Calculated properties

Task: estimate the r2SCAN+rVV10 result for HBr adsorbed on fluorinated bixbyite Y₂O₃(111) with 9.3 F per nm² (coverage 0.52 per nm², intact) (remark: partly dissociated, with a bond stretched by over 18%; one of several forms of this termination; at best metastable, as a reacted form is lower in r2SCAN+rVV10; a bond of the surface opens).
Answer: shortest Br-Y bond length between adsorbate and surface 3.04 Å, shortest H-F bond length between adsorbate and surface 1.12 Å, closest H···F hydrogen-bonding contact, adsorbate Br-H as donor 1.12 Å and largest Δd(Br-H) on adsorption 0.275 Å